crystal  space group  system  theory  remark  result
ZrTaP  Pnma  -  the RPA on formation and cohesion (on r2SCAN's orbitals)  from hcp Zr  formation energy by the RPA -1.097 eV per atom
Cu2CoSiO5  C2/m  -  derived from the RPA on the spins' coupling (on r2SCAN+U's orbitals)  too small to rank the orders  lead of the best antiparallel order over parallel spins by the RPA 3.4 meV per magnetic atom
SrO  Pm-3m  -  diffusion Monte Carlo on cohesion (with LDA's fixed nodes, against r2SCAN)  -  correction by diffusion Monte Carlo to the cohesive energy -0.12 eV per atom
TiMoB  Cmcm  (1 5 0) slab  r²SCAN  -  work function 4.63 eV
Zr3Co8Cu  R3m  -  r²SCAN  -  volume 13.4 Å³ per atom
Co8Ge  I4/mmm  -  r²SCAN  -  shear modulus 85 GPa; Young's modulus 223 GPa
Li2Pd  P6/mmm  (20-21) slab  r²SCAN  -  surface energy 0.82 J/m²
Mg6GeO8  Fm-3m  -  G0W0 from r2SCAN, before the exciton  -  theoretical band gap by G0W0, before the exciton 7.61 eV
SrV3O9  C2221  -  r2SCAN+U  -  lead of the best altermagnetic order over the best other -0.2 meV per magnetic atom
Zr2GeTe  P63/mmc  -  r²SCAN  -  density 7.00 g/cm³; energy above competing phases -22 meV/atom; cohesive energy 5.39 eV/atom; states at Fermi level 0.29 per eV per atom
Ra2CuSeO6  I4/mmm  -  HSE  -  largest atomic moment 0.74 μB; magnetisation 0.00 T; lead of parallel spins over the best other order -26 meV per magnetic atom
Cr3GeN  P-421m  (100) surface  r²SCAN  -  work function 3.57 eV
Cd3Ga2Se6  R3  -  r2SCAN+rVV10  -  net magnetic moment 0.00 μB per atom
YCrB4  Pbam  -  r2SCAN+rVV10  -  formation energy -0.72 eV per atom
ThNiIn  P-62m  -  r2SCAN+rVV10  -  bulk modulus 107 GPa
FeCoB2  Pmn21  double counting: fixed, bands: r2scan, kelvin: 600  r2SCAN+DMFT at 600 K with a fixed double counting  -  magnetic ions' share of the states at the poorer edge of the gap by DMFT, taken as 0 if there is no gap or a wide band sets it 0.00 %
L12 Ti3Al  -  -  r²SCAN  -  largest atomic moment 0.45 μB; magnetisation 0.00 T; size of the spin polarisation at Fermi level 0.00 %; lead of parallel spins over the best other order -5 meV per magnetic atom
AcGaO3  Pm-3m  -  TASK  -  theoretical excess of the least direct gap over the band gap in TASK 0.12 eV
Pr2Mn2Co15  R-3m  -  PBEsol+DMFT at 600 K with a fixed double counting  4f levels left out; 4f moments left out  magnetic ions' share of the states at the poorer edge of the gap by DMFT, taken as 0 if there is no gap or a wide band sets it 0.00 %; mean lasting moment of the Mn atoms by DMFT 3.33 μB
orthorhombic perovskite ScCrO3  -  -  r2SCAN+DMFT on the frontier bands at 600 K, paramagnetic  -  gap of the paramagnet by DMFT on the frontier bands 3.78 eV; lasting local moment by DMFT on the frontier bands 3 μB
α-RbN3  -  -  DD-RSH-CAM with spin-orbit coupling  -  theoretical excess of the least direct gap over the band gap by DD-RSH-CAM 0.00 eV
A15 V3Ir  Pm-3n  (2 1 0) slab  r²SCAN  -  surface energy 3.20 J/m²
Ni3IrTe8  C2/m  -  r2SCAN+rVV10  -  formation energy -0.26 eV per atom
Ti5N2  C2/c  -  r²SCAN  -  theoretical band gap 0.00 eV